{"formula": "F-modified Al(110) (1.1 F nm⁻² added to the bare surface)", "case": "recoil ejection of F from the surface, 0.90 nm² slab at 0 K, outermost F with 1 bond to substrate Al, launched at 6.581 eV along the outward normal, single run", "xc": "r²SCAN molecular dynamics", "remark": "the fragment may still share charge with the slab where its flight was stopped", "backward pull on the F atom 6.87 fs into the trajectory [eV/Å]": 3.39, "backward pull on the F atom 14.92 fs into the trajectory [eV/Å]": 2.61, "backward pull on the F atom 22.86 fs into the trajectory [eV/Å]": 1.83, "backward pull on the F atom 34.17 fs into the trajectory [eV/Å]": 2.05, "backward pull on the F atom 47.46 fs into the trajectory [eV/Å]": 0.57, "backward pull on the F atom 59.46 fs into the trajectory [eV/Å]": 0.43}
{"formula": "F-modified Ru(0001) (4.0 F nm⁻² added to the bare surface)", "case": "recoil ejection of F from the surface, one trajectory with 4.32 eV imparted along the outward normal to F lying 0.01 Å below the uppermost atom and held to the surface by 3 F-Ru bonds, 0.76 nm² surface cell at 0 K", "xc": "r²SCAN molecular dynamics", "remark": "the fragment may still share charge with the slab where its flight was stopped", "backward pull on the F atom 8.33 fs into the trajectory [eV/Å]": 2.30, "backward pull on the F atom 18.15 fs into the trajectory [eV/Å]": 2.11, "backward pull on the F atom 28.22 fs into the trajectory [eV/Å]": 1.51, "backward pull on the F atom 43.21 fs into the trajectory [eV/Å]": 0.59, "backward pull on the F atom 60.78 fs into the trajectory [eV/Å]": 0.38}